Within scalar-relativistic r2SCAN, a neutral F atom interacting with a neutral La atom in vacuum (lowest-energy electronic solution found) (remark: the basis may hold a barely bound electron too tightly) is found to have an E_HOMO at R = 0.35 Å of -0.48 eV.
A complex of substitutional tin on the gallium site and a zinc monovacancy (Sn(Ga)–V(Zn)) in InGaZnO4 [P2/m, monoclinic] (Ga and Zn ordered in rows, charge 0, spin 1/2, about C1 symmetry, nucleus: Sn with 5 O at 1.95 to 2.05 Å, part of the defect, 4.84 Å from the atom with the most spin) was studied in r2SCAN on HSE06 geometries (remark: this charge is never the stable one), where its spin density integrated over the atom's Voronoi cell equals 0.000 electrons.
Within r2SCAN+rVV10, the 11-cation-layer free-standing (210) slab of NaCl-type MgO (Fm-3m) (clean surface) (remark: the same calculation in HSE06 missed its lab check; the k-mesh can miss a band edge) is found to have a bulk-referenced ionization potential (average of the two surfaces) of 5.68 eV.
Within HSE06, Y on Hf's site in HfO2 [Pca21] (net spin 1 μB at charge 0 and 0 μB at charge -1) (remark: the same atoms are lower as another defect; such values missed their lab check) is found to have an effective vibrational energy ħΩ of the charge 0 state along the 0/-1 configuration coordinate of 25 meV, a Franck–Condon shift d_FC in charge state -1, from the geometry of charge state 0 of 1.38 eV, a Huang–Rhys factor on the q = -1 potential energy surface, starting from the q = 0 structure of 41, an effective vibrational energy ħΩ of the charge -1 state along the 0/-1 configuration coordinate of 29 meV and a luminescence band width at 0 K for capture of an electron by the defect with charge 0 of 0.58 eV.
Bi-doped SnO2 (P42/mnm, 2.08% of Sn sites substituted, 5.7×10²⁰ cm⁻³) (periodically repeated neutral dopants, lattice constants fixed at the undoped r2SCAN values, no SOC) was studied in TASK on r2SCAN geometries (remark: not checked against measurements), where its CB velocity ratio (doped/undoped, corrected for zone folding, at the E_F expected for 1 e⁻ per dopant) equals 0.94, its unfolded conduction-band spectral weight at the Fermi level expected for one electron per dopant equals 84 %, its proportion of conduction-band wavefunction weight on Bi sites at E_F assuming one electron per dopant equals 1.9 % and its projected weight of the undoped conduction band on the atom to be replaced, at the level one electron per dopant would reach equals 1.2 %.
An ordered monolayer of the carboxylic acid C12H24O3 (R-COOH → RCOO* + ½ H2, R = 11-hydroxyundecyl) on pristine W(110) was studied in r2SCAN+rVV10 on rev-vdW-DF2 geometries (remark: this kind of calculation missed its lab check; at one density or more, a carboxylate has bent over, and binds through its carbon too), where its molecular areal density of lowest energy per molecule (candidates 3.54, 4.04 and 4.72) equals 3.54 molecules/nm².
Within ωB97X-D3(BJ), the exit-channel complex of the gas-phase PtF6 + BH3 → PtHF5 + BH2F ligand exchange (on the triplet surface) is found to have a boron–fluorine distance for the bond that the reaction forms of 1.41 angstrom and a B–F Mayer BO (bond made in the reaction) of 0.88.
interstitial C at the asymmetric 61.9° grain boundary (1 -5 5)/(-7 -1 1) (Σ17) in bcc Mo (site ranked 7 of 64 from the most stable by a learned potential, 0.71 solute atoms per nm²) was studied in LAK + Landauer transport (remark: the same calculation in r2SCAN missed its lab check on pure metals' clean boundaries), where its excess specific resistance relative to the clean boundary equals -0.037 fΩ m², its Sharvin-corrected specific resistance equals 0.988 fΩ m², its electron reflection coefficient R (mean), (1 -5 5) side incidence equals 52.1 %, its electron reflection coefficient R (mean), (-7 -1 1) side incidence equals 54.9 % and its conductance per area from the Landauer formula equals 0.5415 ×10¹⁵ S/m².
Within r2SCAN+rVV10//rev-vdW-DF2, the reaction Ni(CH2CHCH2)(Cp)* → Ni(cyclo[CCHCHCHCH])(CH2CHCH2)* + H* on Al/Ni-terminated NiAl(110) precovered with 3.2 I per nm² (slab area 0.94 × 10⁻¹⁴ cm² per cell) (remark: the same calculation in rev-vdW-DF2 missed its lab check on clean surfaces' barriers) is found to have an activation barrier relative to the adsorbed reactant of 0.80 eV, a saddle-point energy with respect to the gaseous reactant of 0.10 eV and a TS energy shift, covered minus clean surface, gas-referenced of 0.08 eV.
cyclo[CCCHCHCHCH]* on Ru(10-15) was studied in optB88-vdW//rev-vdW-DF2 (remark: the same calculation in rev-vdW-DF2 missed its lab check), where its formation energy (reference species: CH4(g), H2(g)) equals 5.07 eV.
Within harmonic transition-state theory on optB88-vdW//rev-vdW-DF2, the reaction Al(C2H5)F* → Al(C2H5)* + F* on Al/Co-terminated CoAl(110) (remark: the same calculation in rev-vdW-DF2 missed its lab check on barriers) is found to have a log₁₀ of the forward rate constant k_f (s⁻¹) at 200 °C of 6.2, a log₁₀ of the forward rate constant k_f (s⁻¹) at 300 °C of 7.4, a log₁₀ of the forward rate constant k_f (s⁻¹) at 400 °C of 8.2 and a lg(k_rev/s⁻¹) at 300 °C, site-normalised, unit coverages of 12.2.
gaseous InCl2(dmp) (name: dichloro(3-dimethylaminopropyl)indium) was studied in PBE0-D3(BJ)//ωB97X-D3(BJ) (remark: not checked against measurements), where its vertical ionisation energy (VIE) equals 9.02 eV, its adiabatic ionization energy equals 8.22 eV, its electron affinity (adiabatic) equals 0.70 eV and its anion vertical electron detachment energy (VEDE) equals 2.21 eV.